Calculated properties

crystal, space group, functional, remark, mixing energy relative to CaMgAu2 and LiMgAu2 in the P4/mmm structure [meV per atom]
LiCa2Mg3Au6, Cmmm, r²SCAN, doubtful: the cell and its end members may not have kept one structure, 17.02